DFT results

PdNiZn2 (Pmmm)
functional: PBEsol
remark: doubtful: it includes the strain energy of another functional's geometry
formation energy from the elements: -0.39 eV atom⁻¹

MgO2Zn (P-4m2), (3+3) SL
functional: PBEsol
mass density: 4.252 g/cm³
mean nearest-neighbour distance: 1.974 Å
lattice parameter a: 3.236 Å
c: 13.61 Å
Zn–neighbour distance averaged over the 4 closest atoms: 1.974 Å
Mg–neighbour distance averaged over the 4 closest atoms: 1.978 Å